First-principles data

| formula | symmetry | theory | bulk modulus [GPa] |
|---|---|---|---|
| Zr<sub>2</sub>Nb<sub>2</sub>Zn | I4/mmm | PBEsol | 129 |
| Lu<sub>4</sub>Te<sub>5</sub>S | Pm | PET-MAD-S 1.6 (machine-learned potential) | 35 |